Compound	Space group	Case	Method	Result
CoPdNi	P3m1	-1.5% biaxial strain in the (11-20) plane	DFT (PBEsol)	lattice parameter along the a axis 2.569 angstrom; unit cell dimension c 6.105 angstrom; density ρ 10.52 g/cm^3; average distance from each atom to its closest neighbor 2.443 angstrom; shortest Co nearest-neighbour distance 2.380 angstrom; distance from Co to its farthest first-shell neighbor 2.623 angstrom
Al3YN4	Cmmm	-	DFT (PBE)	lattice parameter along the a axis 6.147 angstrom; b lattice parameter 8.580 angstrom; unit cell dimension c 3.085 angstrom; density ρ 4.611 g/cm^3; average distance from each atom to its closest neighbor 2.096 angstrom
GeSi3C6	Cm	(010) in-plane biaxial strain of -1.2%	DFT (r2SCAN)	lattice parameter along the a axis 16.17 angstrom; b lattice parameter 2.819 angstrom; unit cell dimension c 4.361 angstrom; density ρ 3.943 g/cm^3; average distance from each atom to its closest neighbor 1.713 angstrom; shortest C nearest-neighbour distance 1.537 angstrom
TaMo	Cmmm	+0.75% biaxial strain in the (100) plane	DFT (PBE)	lattice parameter along the a axis 3.218 angstrom; b lattice parameter 4.696 angstrom; unit cell dimension c 4.515 angstrom; density ρ 13.48 g/cm^3; average distance from each atom to its closest neighbor 2.772 angstrom; shortest Mo nearest-neighbour distance 2.772 angstrom
YCoWO6	P-31c	-	PBE+U	lattice parameter along the a axis 5.043 angstrom; unit cell dimension c 9.914 angstrom
Ga2Mg4O7	P63/mmc	P = 4 GPa	DFT (PBEsol)	lattice parameter along the a axis 3.205 angstrom; unit cell dimension c 32.03 angstrom; density ρ 4.064 g/cm^3; average distance from each atom to its closest neighbor 1.941 angstrom; shortest Ga nearest-neighbour distance 1.850 angstrom; distance from Ga to its farthest first-shell neighbor 2.076 angstrom
Cd2SSe	P-4m2	-	DFT (PBEsol)	lattice parameter along the a axis 4.204 angstrom; unit cell dimension c 5.943 angstrom; density ρ 5.311 g/cm^3; average distance from each atom to its closest neighbor 2.554 angstrom; shortest S nearest-neighbour distance 2.533 angstrom; distance from S to its farthest first-shell neighbor 2.533 angstrom
ScTaO4 (scandium tantalate)	Cmc21	(001) in-plane biaxial strain of +2%	DFT (PBEsol)	lattice parameter along the a axis 3.793 angstrom; b lattice parameter 15.99 angstrom; unit cell dimension c 5.139 angstrom; density ρ 6.177 g/cm^3; average distance from each atom to its closest neighbor 1.966 angstrom; shortest Sc nearest-neighbour distance 2.068 angstrom